First-principles data

compound	space group	system	functional	remark	top zone-centre optical mode [cm⁻¹]
Ga₃Mg₂Ru	R3̄m	-1% (0001) biaxial strain	DFT-HSE06	without LO-TO splitting	324
RbCdSb	P63/mmc	-	DFT-PBEsol	without LO-TO splitting	163
Bi₂O₆Sr	P3̄1m	+1.5% (101̄0) biaxial strain	DFT-HSE06	without LO-TO splitting	591
Hf₃PtRu₂	P4/mmm	-	PET-OMat-S (machine-learned potential)	without LO-TO splitting	186
Al₂As₃In₂P	R3m	-	PET-MAD-S 1.6 (machine-learned potential)	without LO-TO splitting	376
CdHg₂S₃TeZn	Amm2	[010]–[001] shear strain: +6.75%	DFT-PBEsol	without LO-TO splitting	289
HfSe₂Te₂Zr	Cm	+3% (100) biaxial strain	r2SCAN+D3(BJ)	without LO-TO splitting	213
BaFeSeO6	P312	-	DFT-PBEsol	without LO-TO splitting	703
C₅Mo₂Si₂Ti	R3m	-2% (0001) biaxial strain	DFT-PBEsol	without LO-TO splitting	800
CaClNSr	P6₃mc	-	r2SCAN+D4	without LO-TO splitting	493
Sc3Mn2Pd	P4/mmm	-	DFT-HSE06	without LO-TO splitting	235
LaNRh₂Si₂	I4/mmm	-	DFT-r2SCAN	without LO-TO splitting	968
Ca2NiCu	Amm2	-	DFT-PBEsol	without LO-TO splitting	232
NH4At	Imm2	-	DFT-r2SCAN	without LO-TO splitting	3417
F₆NO₂P	Cmmm	under 0.5 GPa	HSE06+D3	without LO-TO splitting	2606
Mn₂P	I4/mcm	[001]–[110] shear strain: +1.2%	PET-OMAD-S (machine-learned potential)	without LO-TO splitting	549